PBE0-D3(BJ)//ωB97X-D3(BJ) gives gaseous GeH2(PH3) (name: dihydrido(phosphine)germanium) (remark: not checked against measurements) a vertical ionisation energy (VIE) of 8.22 eV, an adiabatic ionization potential of 7.56 eV, an adiabatic electron affinity (anion is a weakly bound complex of fragments) of 0.37 eV and a VDE (anion optimizes to a loose complex of fragments) of 1.28 eV.

RPBE ΔSCF on r2SCAN+rVV10 geometries gives a Cl atom (in AlCl2; bonded to Al) of reacted AlCl3 (split into AlCl2 (on Rh) and Cl (on Rh)) on bare Rh(111) surface (coverage 1.01 per nm²) (remark: its lab check passed, but had no case like this; other products may be lower) a Cl 2p3/2 binding energy (referenced to the Fermi level, calibrated to one measured line) of 198.48 eV.

ωB97X-D3(BJ) gives gaseous MoBr2(CO)4⁻ (doublet, anion of: dibromotetracarbonylmolybdenum) a Hirshfeld charge on Mo of 0.22 e, a partial charge per Br atom (Hirshfeld) of -0.38 e, a minimum Hirshfeld charge on a single CO ligand of -0.14 e, a Hirshfeld charge of the most positive CO ligand of -0.09 e, a Mo Hirshfeld spin population of 0.58 and a Hirshfeld atomic spin population of each Br of 0.08.

r2SCAN predicts that F_O in amorphous In-Ga-Zn-O (In:Ga:Zn = 4:2:3) (at an O site originally bonded to In at 2.05 Å, In at 2.10 Å, In at 2.11 Å, Fermi level at the conduction band minimum, against ½F2 and ½O2) (remark: a learned potential made the glass; not checked against measurements; one site in one model) has an energy required to form the defect in charge state +1 of -1.32 eV.

ωB97X-D3(BJ) gives gaseous ZnH(NiPr2)⁻ (doublet, anion of: (diisopropylamido)hydridozinc) (remark: the ion is at best metastable) a Hirshfeld charge on Zn of -0.07 e, a Hirshfeld atomic charge of the terminal H on the Zn centre of -0.25 e, a Hirshfeld charge on the diisopropylamido ligand of -0.68 e, a Zn Hirshfeld spin population of 0.71, an unpaired spin population on the terminal H of the central Zn from Hirshfeld analysis of 0.08 and a Hirshfeld spin population on the diisopropylamido ligand of 0.20.

ωB97M-V//ωB97X-D3(BJ) gives the gas-phase DEA reaction TeOF2 + e⁻ → TeOF + F⁻ (remark: not checked against measurements) a thermochemical threshold at 0 K of 0.73 eV.

HSE06 gives nitrogen substituting for oxygen in amorphous indium zinc oxide with In:Zn = 1:2 (at an O site originally bonded to Zn at 1.92 Å, Zn at 1.99 Å, Zn at 2.06 Å, In at 2.28 Å) (remark: a learned potential made the glass; not checked against measurements, and a related check on crystals missed; a single hole may be bound too weakly; one site in one model) a U_eff of -0.37 eV.

RPBE on r2SCAN geometries gives vacancy-assisted Ni migration in tantalum disilicide (TaSi2) (P6222, hexagonal) (on Si's site, paired with a vacancy of Si) (remark: not checked against measurements; activation energies built on it missed their lab check) a migration barrier Em (∥ [001]) of 0.98 eV, an upper-bound activation energy for migration in three dimensions of 1.06 eV and a highest saddle-point energy for solute jumps, relative to the most stable solute–vacancy pair of 0.98 eV.